First-principles data

amorphous InGaZnO4 (a-InGaZnO4), Zn atom (bonded to 5 O; 2.80 Å from the defect) at interstitial H (charge +1; as a hydroxyl; nearest metals Ga at 2.4 Å, Zn at 2.5 Å, Zn at 2.7 Å, Zn at 2.8 Å and Ga at 2.9 Å)
functional: LAK on r2SCAN geometries
remark: such values missed their lab check; a learned potential made the glass; includes a lasting rearrangement of the glass
C_Q (e²qQ/h) of ⁶⁷Zn: -32.5 MHz